formula  space group  case  theory  surface energy of the lowest termination of (001) at the As-rich limit [J/m²]
chalcopyrite ZnSnAs2  I-42d  face: (0 0 1), rich: As  r2SCAN+rVV10  0.66